Computed values

[N12] CoAuSn4 (R-3m): DOS within ~0.2 eV of E_F = 0.453 states/eV per atom